Computed values

Within r2SCAN+rVV10, MnAl (space group No. 221) is found to have a magnetic moment of 1.60 μB/atom.
Within WC, Fe (space group No. 139) (biaxially strained by +2.4% in the (001) plane) is found to have a magnetic moment of 0.00 μB/atom. In experiments on Fe (bct, I4/mmm), the saturation moment per atom is 2.2 μB (40 K, 0.8 nm film on MgO(001), Au capped, polarised neutron reflection).
Within DFT-r2SCAN, CsRb₂CrO₃ (space group No. 198) is found to have a magnetic moment of 0.43 μB/atom.
Within DFT-PBE, L11 CoPt is found to have a magnetic moment of 1.08 μB/atom. In the lab, CoPt (CuAu type, P4/mmm) shows a saturation moment per atom of 1 μB (0 K, ordered state).
Within DFT (LDA), NaLiFe₄O₆ (space group No. 164) is found to have a magnetic moment of 1.49 μB/atom.
Within DFT-PBEsol, VSiC2 (space group P63mc) (on the lattice of ZrSiC2) is found to have a magnetic moment of 0.24 μB/atom.
Fe₂CoNi (space group No. 123) was studied in DFT-PBE, where its magnetic moment equals 1.99 μB/atom.
Within HSEsol, CsRbMnHgF₆ (space group No. 129) is found to have a magnetic moment of 0.30 μB/atom.
FeNiSbI (space group No. 156) (constrained to the FeNiSbBr lattice) was studied in DFT-PBEsol, where its magnetic moment equals 0.22 μB/atom.
Within DFT-PBE, LuCrSn₄ (space group No. 65) is found to have a magnetic moment of 0.53 μB/atom.
VTaSe₄ (space group No. 187) was studied in DFT-r2SCAN, where its magnetic moment equals 0.16 μB/atom.
Within DFT-r2SCAN, FePtB₂ (space group No. 38) (constrained to the FeNiB₂ lattice) is found to have a magnetic moment of 0.32 μB/atom.
Within DFT (LDA), Co₇FeNi₈ (space group No. 69) is found to have a magnetic moment of 1.21 μB/atom.
Cs2TlMnF6 (space group R-3m) was studied in DFT-r2SCAN, where its magnetic moment equals 0.40 μB/atom.
Within PBE+U, Rb₂MnC₂O₆ (space group No. 43) is found to have a magnetic moment of 0.00 μB/atom.
MnFePd₆ (space group No. 123) was studied in DFT-PBE, where its magnetic moment equals 1.10 μB/atom.
MnCr₂O₄ (space group No. 109) was studied in HSEsol, where its magnetic moment equals 0.00 μB/atom. As measured, MnCr2O4 (phase not stated) has a saturation moment per atom of 0.171 μB (4.2 K, measured at 10 kOe).
Within DFT (LDA), MgCr₄S₈ (space group No. 160) (uniaxial [11-20] strain of +3%) is found to have a magnetic moment of 0.77 μB/atom.
Cd₂FeClBr₅ (space group No. 156) (constrained to the Mg₂FeClBr₅ lattice) was studied in rVV10, where its magnetic moment equals 0.44 μB/atom.
Within PBE+U, NaCaCrF₆ (space group No. 163) is found to have a magnetic moment of 0.33 μB/atom.
Within DFT-r2SCAN, MoCoIr (space group No. 74) is found to have a magnetic moment of 0.55 μB/atom.
IrLi₃N (space group No. 221) was studied in DFT (LDA), where its magnetic moment equals 0.18 μB/atom.
CoRhAl₂ (space group No. 123) was studied in DFT-PBE, where its magnetic moment equals 0.07 μB/atom.
Within AM05+SOC, L10 CoPd is found to have a magnetic moment of 1.13 μB/atom. Experimentally, CoPd (Fm-3m) has a saturation moment per atom of 1.16 μB (extrapolated to 0 K and infinite field, magnetic induction).